Task: estimate the HSE06 result for Y<sub>6</sub>WO<sub>12</sub> (R-3, No. 148) (-2.4% uniaxial strain along [0001]).
Answer: calculated energy gap 4.66 eV

Task: estimate the LDA (VWN) result for Sr2AuAs (R3m).
Answer: calculated energy gap 0.25 eV

Q: What does BLYP give for Ta3W (P4/mmm)?
A: The calculated energy gap is 0.00 eV.

Task: estimate the HISS+SOC result for NbCu<sub>2</sub> (P6/mmm, No. 191) (on the lattice of NbAu2).
Answer: calculated energy gap 0.00 eV

Task: estimate the r2SCAN result for Ag<sub>2</sub>HgSnTeSe<sub>3</sub> (Cm, No. 8).
Answer: calculated energy gap 0.00 eV

Q: What does evGW0@PBEsol give for HgGaBr<sub>4</sub> (P-1, No. 2) (at 6 GPa)?
A: The calculated energy gap is 3.91 eV.

Task: estimate the r²SCAN0 result for Cd<sub>3</sub>Zn<sub>3</sub>SeTe<sub>5</sub> (P3m1, No. 156) (at 2 GPa).
Answer: calculated energy gap 2.12 eV

Q: What does PBEsol+DMFT give for BaMgRh2N2 (P4/mmm)?
A: The calculated energy gap is 0.00 eV.